PBEsol predicts that neutral antisite Zn on the Sb sublattice in SrZn3Sb3 (R-3, rhombohedral) (28-atom supercell, referenced to the pure elements) (remark: doubtful) has a defect formation enthalpy ΔH_f of 1.11 eV.
LDA predicts that the neutral Ga vacancy (site 3 of 4) in Ga4Al4P7As (R3m, rhombohedral) (48-atom supercell, referenced to the pure elements) (remark: doubtful: it includes the strain energy of another functional's geometry) has a defect formation enthalpy ΔH_f of 4.68 eV.
r2SCAN predicts that the neutral Pt vacancy in Fe2Co3Pt (P4/mmm, tetragonal) (24-atom supercell, referenced to the pure elements) has a defect formation enthalpy ΔH_f of 1.85 eV.
HSE06 predicts that a neutral Mo-on-Ta antisite (next to 2 Mo and 6 W) in Ta3W3Mo2 (P-1) (32-atom cell, from the pure elements) (remark: doubtful: it includes the strain energy of another functional's geometry) has a defect formation enthalpy ΔH_f of 0.18 eV.
r2SCAN gives a neutral Li interstitial in Y3AlO6 (R-3) (40-atom cell, from the pure elements) a defect formation enthalpy ΔH_f of 2.07 eV.
r2SCAN-L gives neutral antisite Ti on the Si sublattice (7-fold site) in TiCoNi2Si2 (P21/m, monoclinic) (24-atom supercell, referenced to the pure elements) (remark: doubtful: it includes the strain energy of another functional's geometry) a defect formation enthalpy ΔH_f of 1.17 eV.
rev-vdW-DF2 gives the neutral In vacancy in Ag9In2Bi (P4/mmm, tetragonal) (24-atom supercell, referenced to the pure elements) (remark: doubtful: it includes the strain energy of another functional's geometry) a defect formation enthalpy ΔH_f of 0.96 eV.
HSE06 predicts that neutral interstitial H in SrBPO5 (P3121, trigonal) (24-atom supercell, referenced to the pure elements) has a defect formation enthalpy ΔH_f of 2.97 eV.
PBEsol gives the neutral B vacancy in SrB2NbO6 (R-3, rhombohedral) (30-atom supercell, referenced to the pure elements) a defect formation enthalpy ΔH_f of -0.80 eV.
PBEsol gives neutral antisite Ga on the Rh sublattice in LiRh4GaO8 (F-43m, cubic) (56-atom supercell, referenced to the pure elements) a defect formation enthalpy ΔH_f of -3.20 eV.
PET-OMAD-S (machine-learned potential) gives neutral antisite Hf on the Ga sublattice in Hf6RuGa2 (P-62m, hexagonal) (27-atom supercell, referenced to the pure elements) a defect formation enthalpy ΔH_f of 1.36 eV.
PBEsol predicts that the neutral Mg vacancy (next to 4 Mg and 12 Zn) in Mg3Zn8Ga (Cm, monoclinic) (36-atom supercell, referenced to the pure elements) has a defect formation enthalpy ΔH_f of 1.05 eV.